DFT results

PdAu2Ga4 (C2/m) | r2SCAN | ε′(633 nm) -11 | Im(ε) at 633 nm 25
hexagonal La₁₀Ga₃Bi₃ (No. 189) | r2SCAN | ε′(633 nm) 0.41 | Im(ε) at 633 nm 16